r2SCAN predicts that Ba2GaSn2 (Amm2) has a reflectivity for light of wavelength 450 nm of 41 %, a reflectivity for light of wavelength 550 nm of 39 %, a reflectivity for light of wavelength 633 nm of 47 % and a reflectivity for light of wavelength 650 nm of 49 %.
r2SCAN predicts that LaPdCuSn2 (P21/m) has an unsigned quadrupole coupling constant (QCC) of Pd of 29.1 MHz, a maximum palladium nuclear quadrupole resonance (NQR) frequency of 8.60 MHz, a copper electric field gradient (V_zz) of -1.32 ×10²¹ V/m², an EFG asymmetry parameter η at the Cu site of 0.31, an unsigned quadrupole coupling constant (QCC) of Cu of 7.02 MHz and a maximum copper nuclear quadrupole resonance (NQR) frequency of 3.56 MHz.